Calculations on a substitutional N impurity at the O site in alpha-gallium oxide (R-3c, no. 167) (in the q = -1 charge state) with r²SCAN yield a displacement of N from the lattice site of 0.05 Å.

Calculations on N on Ge's site in zinc-blende GeSi (F-43m) (ordered model, charge -1, N relaxed off the site) with r²SCAN (remark: its structure depends on the supercell's size) yield a displacement of N from the lattice site of 0.83 Å.

With r²SCAN, we obtain for N on C's site in C (Fd-3m) (charge -1) a displacement of N from the lattice site of 0.36 Å.

With r²SCAN, we obtain for a substitutional N impurity at the As site in cubic boron arsenide (F-43m, no. 216) (uncharged) a displacement of N from the lattice site of 0.00 Å.